a mean-field microkinetic model on optB88-vdW//rev-vdW-DF2 (worse than guessing on published processes) run on thermal ALD of NiSi on Ni/Si-terminated NiSi(111) from Ni(iPr-dad)2, then SiCl4, then H2, doses: 10 Pa for 2 s then 100 Pa for 10 s then 100 Pa for 10 s, with 5 s purges, iPr-dad: 1,4-diisopropyl-1,4-diazabutadiene (remark: this model missed its lab check; growth from the precursor alone may be false; the model has no sink for the precursor's carbon, so any that stays limits growth; no growth of NiSi, with solid C favoured; that may be false, as this functional puts deposition too far uphill) finished: net Ni atom uptake per ALD cycle at 200 °C = 0.00 atoms/nm², net Si atom uptake per ALD cycle at 200 °C = 0.00 atoms/nm²
r2SCAN meta-GGA run on TiSi2 (Fddd), free-standing 0.85 nm thick (001) film, with a the shortest axis and c the longest, 4 atomic layers finished: relaxed interlayer distance between layers 1 and 2 from the top = 2.113 Å, relaxed interlayer distance between layers 2 and 3 from the top = 2.161 Å, relaxed interlayer distance between layers 3 and 4 from the top = 2.113 Å
transition-state theory on ωB97M-V//r2SCAN+rVV10 run on amorphous Si3N4 with 4.3 NH2 and 4.3 NH per 100 Å² of surface, reaction C2F3O2* + H2O → CF3COOH + OH* at a full inhibitor layer of CF3COOH (bound by CF3COOH + NH2* → C2O2F3* + NH3; 3.4 per nm²), 1.16 nm² cell, gas at 10 Pa (remark: r2SCAN+rVV10 missed its lab check on layers' densities and losses; a higher saddle may lie on the way; its edge-sharing tetrahedra may be unusually reactive; one patch of a glass that a learned potential made; the slab has a lower form) finished: activation energy of the reaction from the adsorbed state, from the local Arrhenius slope at 250 °C = 0.75 eV, log10 of the first-order rate constant for reaction of the adsorbed species, in s⁻¹, at 250 °C = 3.6, log k_b (base 10, backward reaction, s⁻¹) at 250 °C = 2.3, log10 of the reaction probability at 250 °C = -7.0
r2SCAN+rVV10 run on amorphous WO3 with 4.1 OH per nm² (a model of tungsten's native oxide), tetrakis(dimethylamido)hafnium adsorbed on a full inhibitor layer of trimethoxy(propyl)silane (bound by Si(nPr)(OMe)3 + H* → SiC5H13O2* + CH4O; 2.0 per nm²), less one molecule per cell,, 1.46 nm² cell (remark: not checked against measurements; one patch of a glass that a learned potential made) finished: molecular ΔE_ads (negative for binding) = -1.08 eV
r2SCAN+rVV10 on r2SCAN geometries run on Co atom inserted into amorphous TiO2, Fermi level at mid-gap (remark: not checked against measurements; a learned potential made the glass) finished: ground-state charge state = 2 e
LAK on r2SCAN geometries run on a-In-Zn-O (cation ratio In:Zn = 2:1), In atom (bonded to 6 O; 3.61 Å from the defect) at interstitial H (charge -1; as H on metal; nearest metals Zn at 1.6 Å, Zn at 1.7 Å, In at 3.0 Å, Zn at 3.3 Å and In at 3.4 Å) (remark: such values missed their lab check, which had only other elements; a learned potential made the glass; usually not the lowest form at this charge) finished: ¹¹⁵In NMR quadrupolar coupling parameter C_Q = -227 MHz
HSE06 ΔSCF on r2SCAN+rVV10 geometries run on clean m-HfO2(-111), surface O atom (bonded to 2 Hf, and to Ga of the adsorbate; level with the adsorbate-free surface's top heavy atom) beside intact adsorbed GaMe3, coverage 0.76 per nm² (remark: its lab check passed, but had no case like this) finished: E_B(O 1s) (adsorbate-free surface E_vac = 0, calibrated to one experimental line) = 534.86 eV, O 1s binding energy shift relative to the substrate peak = -0.62 eV
B2GP-PLYP-D3(BJ)//ωB97X-D3(BJ) run on gas-phase dissociative ionization e⁻ + Si(O)MeF → SiMeF + O⁺ + 2 e⁻ (remark: not checked against measurements) finished: thermodynamic energy threshold E_thr at 0 K = 19.88 eV
r2SCAN meta-GGA run on amorphous InGaZnO_x (In/Ga/Zn molar ratio 1/3/2), O atom (bonded to 1 In and 2 Ga; 3.67 Å from the defect) at interstitial H (charge -1; as a hydroxyl; nearest metals Zn at 2.2 Å, Ga at 2.5 Å, Ga at 2.7 Å, In at 2.8 Å and Ga at 3.0 Å) (remark: not checked against measurements; a learned potential made the glass; it may ionize in a larger cell; metals trap two of the electrons, and in HSE06 such forms are almost never as stable as charge +1; includes a lasting rearrangement of the glass; without the cell's charged background, about 0.2 eV higher per unit of positive charge; with the core hole its sign may differ) finished: initial-state contribution to the O 1s binding energy shift from the average over O atoms in the defect-free film = -0.26 eV, initial-state ΔBE(O 1s) vs. the same atom without the defect = -0.50 eV
RPBE//rev-vdW-DF2 run on Si3H8* → SiH3SiHSiH3* + H* on Co/Si-terminated CoSi(100) (remark: not checked against measurements; an adsorbate has partly split) finished: ΔE_rxn (species adsorbed separately) = -0.38 eV
PBE0-D3(BJ)//ωB97X-D3(BJ) run on gas-phase dissociative electron attachment e⁻ + CoCp(NH3) → Co(NH3)⁻ (as loosely held pieces) + Cp (remark: not checked against measurements) finished: thermodynamic energy threshold E_thr at 0 K = 3.02 eV
r2SCAN+rVV10//rev-vdW-DF2 run on CH3C(C)O(ads) → CH3CO(ads) + C(ads) on Rh(111) (remark: not checked against measurements; the slab's lower magnetic state isn't used) finished: ΔE_rxn (species adsorbed separately) = -0.24 eV